First-principles data

Stillinger-Weber (force field) gives Zn4Cd2Se3Te3 (P3m1) a V/N of 27.1 Å3/atom. LDA gives NiAuO2 (R-3m) an electronic density of states near the Fermi level (within about 0.4 eV) of 0.656 states/eV per atom, a degree of spin polarisation around EF of 27.62 % and a maximum local spin moment of 0.468 Bohr magnetons. HSE06 gives Ca3PbSe4 (Pmmm) a calculated minimum direct band gap of 2.583 eV. MS1 predicts that Ga2MgTe4 (I-4) has a mh* (harmonic average over directions) of 0.339 m₀. LDA gives Li3Bi (lithium bismuthide) (Immm) (remark: doubtful) an electron effective mass of 0.36 m₀. MGGAC gives Co2PdSn4 (R-3m) (+1.5% biaxial strain in the (0001) plane) an electronic density of states near the Fermi level (within about 0.2 eV) of 0.599 states/eV per atom. r²SCAN+rVV10 predicts that Ge2SSe2Te (P3m1) has a formation enthalpy of -0.12 eV/atom. PBEsol predicts that Zn5CdS5Se (P3m1) (remark: doubtful) has an ε(0) of 9.4. PBEsol predicts that Ru3VO8 (Immm) (remark: without LO-TO splitting) has a maximum zone-center phonon frequency (no LO-TO splitting) of 811 1/cm. rVV10 gives Al2GaIn2P5 (R3m) (remark: doubtful: it includes the strain energy of another functional's geometry) a formation enthalpy of -0.40 eV/atom. PET-OMat-S (machine-learned potential) gives In2CoSr (Cmcm) an arithmetic mean of the Voigt and Reuss shear moduli of 23.34 GPa, a VRH Young's modulus of 60.08 GPa, a largest normal-mode wavenumber at the simulation cell's Brillouin-zone center of 168.1 1/cm, a Poisson's ratio (Hill) of 0.287, a longitudinal wave velocity of the polycrystalline aggregate of 3.462 km/s and an isotropic aggregate VS of 1.893 km/s. r²SCAN+D3(BJ)-ATM gives KAlO2 (potassium aluminate) (P63/mmc) (remark: without LO-TO splitting) a maximum zone-center phonon frequency (no LO-TO splitting) of 798 1/cm. HSE06 predicts that CuPtNb (P-6m2) has a bulk modulus B0 of 221 GPa. SCAN+rVV10 gives rock-salt magnesium selenide (-2.25% [111] uniaxial strain) a V/N of 19.9 Å3/atom. r²SCAN predicts that Mg3BeTe4 (Cm) (remark: doubtful) has an electron effective mass of 0.44 m₀. mBEEF gives SnGeSi3 (R3m) (remark: doubtful: it includes the strain energy of another functional's geometry) a formation enthalpy of 0.13 eV/atom. PBEsol predicts that GaTi5 (Cmmm) (+2% [001] uniaxial strain) has a V/N of 16.1 Å3/atom. PBEsol predicts that AlInHg2F4 (P1) (remark: doubtful) has an electron effective mass of 0.49 m₀. r²SCAN predicts that Al4GaN5 (Immm) (-3.6% biaxial strain in the (001) plane, other dimensions held) has an average nearest-neighbor distance ⟨dNN⟩ of 1.965 Å, a shortest Ga–neighbor distance in the first coordination shell of 1.965 Å and a longest Ga bond length in the first coordination shell of 2.048 Å. r²SCAN+SOC gives HgCdO2 (P4/mmm) an electronic density of states near the Fermi level (within about 0.4 eV) of 0.180 states/eV per atom. PET-OMat-S (machine-learned potential) gives Cu2SiS3 (Imm2) a V/N of 17.8 Å3/atom. HSE06 predicts that CsLiAu2F8 (Imm2) has a V/N of 19.1 Å3/atom. GAM predicts that AgCdZrHf (P4mm) has a basal-plane ρλ of 18.12 10⁻¹⁶ Ω m² and a ρ0 × λ (∥ c) of 18.27 10⁻¹⁶ Ω m². r²SCAN predicts that Mo6B3C (Amm2) (under biaxial strain of -1.5% in the (001) plane, other dimensions fixed) has a lowest ω_opt(Γ) (< 0 if imaginary) of 134.1 1/cm. PET-OMat-S (machine-learned potential) predicts that Pb2AlYMg (P3m1) (remark: without LO-TO splitting) has a maximum zone-center phonon frequency (no LO-TO splitting) of 215 1/cm. SevenNet-l3i5 (machine-learned potential) predicts that Ta4V3 (P6/mmm) has a lowest ω_opt(Γ) (< 0 if imaginary) of 43.88 1/cm. MACE-MPA-0 (machine-learned potential) gives CsAgOsO4 (I-4) an elastic constant C44 of 1.70 GPa, a Poisson's ratio (Hill) of 0.403, a longitudinal wave velocity of the polycrystalline aggregate of 2.124 km/s, an isotropic aggregate VS of 0.855 km/s and a Debye temperature from elastic constants of 100.0 K. PET-MAD-S 1.6+D3(BJ) (machine-learned potential) predicts that NbTl2FrS4 (I-42m) (+0.8% [110] uniaxial strain) has a ΔE vs. the undeformed cell of -0.778 meV atom⁻¹ and a uniaxial stress σ (positive in tension) of -0.385 GPa. r²SCAN predicts that RbNbS2 (P-6m2) has a V/N of 21.2 Å3/atom. PBEsol gives CuTiSn (P63mc) an electronic density of states near the Fermi level (within about 0.2 eV) of 0.534 states/eV per atom, a direction-averaged Drude plasma frequency of 2.568 eV, a basal-plane Drude plasma energy ħω_p of 1.600 eV, a c-axis unscreened plasma energy of 3.830 eV, a ρ × λ (directional average) of 23.41 10⁻¹⁶ Ω m² and a basal-plane ρλ of 56.14 10⁻¹⁶ Ω m². r²SCAN predicts that TlPF6 (thallium hexafluorophosphate) (R-3) has a formation enthalpy of -2.71 eV/atom. r²SCAN predicts that CsZnInBr4Cl2 (C2) (remark: doubtful) has a mh* (harmonic average over directions) of 3.258 m₀.